{"formula": "a-InGaZnO4 obtained at a quenching rate of 270 K ps⁻¹", "case": "O atom (bonded to 2 In and 2 Zn; 3.65 Å from the defect) at interstitial H (charge +1; as a hydroxyl; nearest metals In at 2.7 Å, Zn at 2.8 Å, In at 2.8 Å, In at 3.1 Å and In at 3.1 Å)", "xc": "HSE06 on r²SCAN geometries", "remark": "such values missed their lab check; a learned potential made the glass; includes a lasting rearrangement of the glass; the sign means little, as η is near 1", "¹⁷O quadrupolar coupling constant C_Q [MHz]": -3.84}